Calculated properties

tetragonal Al3NAs2 (I-4m2, tetragonal), (1 0 0) face, 9.4 Å thick film by LDA => IP 4.89 eV